Calculated properties

Crystal; Space group; Case; Method; Remark; Result
orthorhombic PtGe2 (platinum digermanide); Pnnm, No. 58; -; r2SCAN with the coupling to phonons; -; electronic heat capacity coefficient γ_el (r2SCAN functional) 3.42 mJ/(mol K²)
monoclinic Lu6Te2S; P21/c, No. 14; -; r2SCAN; -; "modulus of rigidity (G) 31 GPa; modulus of elasticity 79 GPa"
LiSiBO4; I-4; temperature: 300, mass of: Li, mass: 28.0; Boltzmann equation in r2SCAN, with Li's mass set to 28; -; "wave-like tunneling fraction of the lattice thermal conductivity at 300 K from the Boltzmann transport equation in r2SCAN with the mass of one element altered 1.71 %; four-phonon scattering fraction for heat-carrying modes at 300 K from the Boltzmann transport equation with r2SCAN and an altered atomic mass for one element 7.8 %; mean free path above which phonons carry half of the heat at 300 K (Boltzmann transport equation, r²SCAN, altered mass for one element) 51.4 nm; κ_ph,a (300 K, r2SCAN BTE, modified mass for one atomic species) 14.95 W/(m·K); b-axis lattice thermal conductivity at 300 K (BTE, r2SCAN) with the atomic mass of one element changed 14.95 W/(m·K); lattice thermal conductivity along the c axis at 300 K (BTE, r2SCAN, one element's mass modified) 14.72 W/(m·K)"
rock-salt SnSb; Fm-3m; -; derived from Eliashberg theory (on r2SCAN's linear response, with PBEsol's spin-orbit correction); -; pair-breaking current density in the absence of defects 25.6 MA/cm²
monoclinic AgZnInSe3; Cm, No. 8; -; HSE06; -; "computed E_g^dir 0.92 eV; density 5.49 g/cm3; energy above the convex hull of competing phases 19 meV per atom"
monoclinic ordered Cd0.5Zn0.5Te0.25Se0.75; C2, No. 5; -; AMSET without the carriers' screening of phonons (r2SCAN's bands fitted to HSE06's, with spin-orbit coupling); -; "hole mobility at 600 K (AMSET) 17 cm²/(V s); maximum p-type power factor at 600 K from AMSET 9.8 μW/(cm K²); S (AMSET, p = 10¹⁹ cm⁻³, T = 600 K) 391 uV/K; figure of merit zT at 600 K and optimal hole doping, using an assumed value of κ_l 0.43; μ_h (AMSET, 600 K, second-best axis) 16 cm²/(V s); Fröhlich scattering rate for holes in the pristine material at 600 K 143.6 per ps"
rhombohedral Sr3LuIrO6; R-3c, No. 167; -; r2SCAN; -; computed E_g^dir 2.81 eV
Sn2Sb2Se5; P-3m1; -; HSE06; -; computed energy band gap 0.50 eV
GdGaCl; R-3m; temperature: 300; r2SCAN+rVV10; -; "4ph scattering rate Γ_4ph normalised by the total rate for heat-carrying modes at 300 K (BTE with r2SCAN force constants) 6.1 %; mean free path above which phonons carry half of the heat at 300 K (Boltzmann transport, r²SCAN) 60.3 nm"
orthorhombic Cr3Rh7; Amm2, No. 38; gap: HSE06, wavelength: 365, period: 100, width: 30, height: 150; r2SCAN, with independent particles; -; "n_film(365 nm) 2.31; k_film(365 nm) 4.14"
A15 trimolybdenum silicide; -; (110) face; r2SCAN; -; vacuum work function 4.58 eV
orthorhombic TaPt; Pmma, No. 51; -; PBEsol; -; formation energy per atom -0.65 eV per atom
Nb4SnC2; Cmcm; -; isotropic Eliashberg theory in r2SCAN; -; isotropic Eliashberg T_c (r2SCAN) 7.1 K
hexagonal TaAl5; P6322, No. 182; (11-20) face; r2SCAN+rVV10; -; E_surf 1.59 J m-2
orthorhombic MnPtZn2; Pmmn, No. 59; -; r2SCAN+DMFT at 600 K with a fixed double counting, paramagnetic, with an assumed rate for phonons; -; "DMFT-calculated dc resistivity in the PM phase at 600 K 154 micro-ohm cm; DMFT thermopower in the paramagnetic state at 600 K 13 uV/K"
tetragonal Ba3Sn4Bi; I4/mcm, No. 140; -; r2SCAN+rVV10; -; "density 6.43 g/cm3; energy above the convex hull of competing phases 17 meV per atom; crystal binding energy relative to isolated atoms 3.69 eV per atom; density of states at the Fermi level 0.56 per eV per atom"
Li4BeCl6; Cc; -; HSE06; -; computed energy band gap 7.37 eV
RbSnTe3; P-1; -; r2SCAN+rVV10; -; net magnetic moment μ 0.00 μ_B/atom
hexagonal GdTa7O19; P-6c2, No. 188; (10-14) face; r2SCAN; -; E_surf 1.53 J m-2
orthorhombic Nb2BC; Cmcm, No. 63; -; phonons alone in r2SCAN, at 300 K; -; "electron λ_mfp(300 K) 5.4 nm; intrinsic (phonon-limited) resistivity ρ at 300 K 28.71 micro-ohm cm"
orthorhombic MgCd2Se3; Imm2, No. 44; -; AMSET without the carriers' screening of phonons (r2SCAN's bands fitted to HSE06's, with spin-orbit coupling); -; "fraction of electron scattering due to polar phonons in the pure crystal at 600 K 96 %; n-type power factor anisotropy at 600 K (AMSET, best-axis peak over worst-axis value at the same doping) 1.0; maximum n-type power factor along the best axis at 600 K (AMSET) 3.6 μW/(cm K²); electron conductivity σ_n at 600 K (10¹⁹ electrons/cm³, AMSET) 116 S/cm; electron drift mobility μ computed using AMSET at a carrier density of 10¹⁹ cm⁻³ and 600 K 73 cm²/(V s)"
monoclinic BaMn2O4; P21/m, No. 11; -; HSE06; without scattering by spins; "a-axis lattice thermal conductivity at 300 K (BTE, HSE06) 9.97 W/(m·K); κ_lat along the b axis at 300 K from the phonon Boltzmann equation in HSE06 3.13 W/(m·K); lattice thermal conductivity along the c axis at 300 K (BTE, HSE06) 2.98 W/(m·K); mean lattice contribution to the thermal conductivity at 300 K with all elements monoisotopic (Boltzmann equation, HSE06) 5.29 W/(m·K); κ_ph at 300 K along the most thermally conductive direction, from the BTE at the HSE06 level 9.97 W/(m·K)"
tetragonal SrLaFeO4; I4mm, No. 107; -; HSE06 with independent particles; -; "Abbe number from the HSE06 band structure 25.4; electronic contribution to the relative permittivity from HSE06 bands at the independent-particle level 4.21; HSE06 absorption coefficient at 193 nm 48.17 per μm"
monoclinic Hf3SnO8; P2, No. 3; -; r2SCANh; -; net magnetic moment μ 0.00 μ_B/atom